First-principles data

| crystal | space group | case | functional | remark | result |
|---|---|---|---|---|---|
| cubic titanium nitride | Fm-3m | silver diffusing by the vacancy mechanism, at a Ti lattice site with a paired Ti vacancy, rich limits bounded by the pure elements or by spontaneously forming vacancies, no competing compounds included | PBEsol on r²SCAN geometries | the same calculation in r2SCAN missed its lab check; diffusion in real samples may be far faster | activation energy of diffusion with equilibrium vacancies (Ti-rich) 5.95 eV; activation energy of diffusion with equilibrium vacancies (N-rich) 3.41 eV |
| RuAl | Pm-3m | Al migration by the vacancy mechanism, self-diffusion, rich limits set by the pure elements or spontaneous vacancies, ignoring other compounds | optB86b-vdW on r²SCAN geometries | the same calculation in r2SCAN missed its lab check; a structure wasn't relaxed in its final electronic state; the vacancy wasn't relaxed in its final electronic state; diffusion in real samples may be far faster | activation energy of diffusion with equilibrium vacancies (Ru-rich) 5.42 eV; activation energy of diffusion with equilibrium vacancies (Al-rich) 6.68 eV |
| tetragonal tungsten disilicide | I4/mmm | cobalt diffusing by the vacancy mechanism, at a W lattice site with a paired W vacancy, rich limits bounded by the pure elements or by spontaneously forming vacancies, no competing compounds included | optB86b-vdW on r²SCAN geometries | the same calculation in r2SCAN missed its lab check; may not be converged with the cell's size; an upper bound; diffusion in real samples may be far faster | activation energy of diffusion with equilibrium vacancies (W-rich) 8.86 eV; activation energy of diffusion with equilibrium vacancies (Si-rich) 7.94 eV |
| TiSi2 | Fddd | Fe migration by the vacancy mechanism, on Ti's site, paired with a vacancy of Ti, axes a < b < c, rich limits set by the pure elements or spontaneous vacancies, ignoring other compounds | RPBE on r²SCAN geometries | the same calculation in r2SCAN missed its lab check; an upper bound; a lower path may be missing; diffusion in real samples may be far faster | activation energy of diffusion with equilibrium vacancies (Ti-rich) 7.08 eV; activation energy of diffusion with equilibrium vacancies (Si-rich) 5.53 eV |